Simulation summary

Crystal  Symmetry  System  Functional  Remark  Formation energy [eV]
SiC  No. 119  point defect C_{Si}^{0}, Si-rich chemical potentials, 32 atoms per supercell, biaxial ε∥ = +1% in (001)  SevenNet-l3i5+D3(BJ) (machine-learned potential)  -  4.98
GeSb2Se4  No. 160  point defect Se_{Ge}^{0}, 28-atom supercell, referenced to the pure elements  rev-vdW-DF2  -  1.19
ordered Zn0.25Cd0.75Se  No. 215  point defect H_{i}^{0}, 32-atom supercell, referenced to the pure elements  revPBE  doubtful: it includes the strain energy of another functional's geometry  2.15
BiNb6Sb  No. 200  point defect Va_{Bi}^{0}, 32-atom supercell, referenced to the pure elements  DFT (r2SCAN)  -  4.32
Zn5Pd5YLa  No. 156  point defect Zn_{Pd}^{0} (next to 3 La, 3 Pd and 6 Zn), 36-atom supercell, referenced to the pure elements  r2SCAN+SOC  doubtful: it includes the strain energy of another functional's geometry  0.78
CrOCl  -  point defect Va_{Cl}^{0} in a sheet, 24-atom supercell, referenced to the pure elements  DFT-PBEsol  -  2.76
MgGeO3 ilmenite  -  point defect Va_{Mg}^{0}, 40-atom supercell, referenced to the pure elements  DFT-PBEsol  -  9.09
Cu5Sr  No. 191  point defect Va_{Cu}^{0} (6-fold site), Sr-rich chemical potentials, 36 atoms per supercell, biaxial ε∥ = +3% in (0001)  MACE-MPA-0 (machine-learned potential)  -  0.66
ordered Sn0.2Si0.8C  No. 156  point defect Va_{Si}^{0} (site 2 of 4), 40-atom supercell, referenced to the pure elements  PET-OMat-S (machine-learned potential)  -  6.72
Sc2PBr3  No. 123  point defect P_{Br}^{0} (2-fold site), 24-atom supercell, referenced to the pure elements  DFT-PBEsol  doubtful: it includes the strain energy of another functional's geometry  3.19
spinel Si3N4  -  point defect Va_{N}^{0}, 28-atom supercell, Si-rich conditions  DFT-PBE  -  3.22
Sc2GaN3  No. 156  point defect Va_{Sc}^{0} (site 3 of 4), 36-atom supercell, referenced to the pure elements  DFT-PBE  -  9.80
WMoSe4  P-3m1  neutral W interstitial, 36-atom cell, from the pure elements  rev-vdW-DF2  -  4.77
ordered Ga0.5Al0.5P  No. 156  point defect P_{i}^{0}, 36-atom supercell, referenced to the pure elements  DFT-PBEsol  -  2.61
CdAu3  No. 221  point defect Va_{Cd}^{0}, 32-atom supercell, Cd-rich conditions  MACE-MPA-0 (machine-learned potential)  -  0.93
half-Heusler NiLuSb  No. 216  point defect Va_{Ni}^{0}, 24-atom supercell, referenced to the pure elements  DFT-PBEsol  -  0.88
ordered LaMg0.75Zn0.25  No. 229  point defect Va_{Mg}^{0}, 32-atom supercell, referenced to the pure elements  DFT-PBE  -  0.99
Ga4In2AsSb5  No. 6  point defect Va_{Ga}^{0} (site 3 of 4), 24-atom supercell, referenced to the pure elements  DFT-PBEsol  -  1.50
MgSr4Li  No. 97  point defect Va_{Li}^{0}, 24-atom supercell, referenced to the pure elements  DFT-PBE  doubtful: it includes the strain energy of another functional's geometry  0.80
ordered WS0.5Se1.5  No. 31  point defect S_{W}^{0} (next to 6 Se), 24-atom supercell, referenced to the pure elements  SevenNet-l3i5+D3(BJ) (machine-learned potential)  -  3.07
K2NaCl3  P-3m1  neutral H interstitial, 24-atom cell, from the pure elements  PET-OMat-S (machine-learned potential)  -  2.32
BiBa2Sb2  No. 12  point defect Va_{Sb}^{0}, 25-atom supercell, referenced to the pure elements  DFT-PBEsol  -  1.01
ordered W0.5Mo0.5Si2  No. 12  point defect W_{Mo}^{0}, 36-atom supercell, referenced to the pure elements  DFT-PBE  doubtful: it includes the strain energy of another functional's geometry  0.45
Zn2SeTe  R3m  neutral Se interstitial, under +0.5% of biaxial strain in the (0001) plane ({111} on the underlying cubic axes), 28-atom cell, from the pure elements  DFT-PBEsol  -  1.50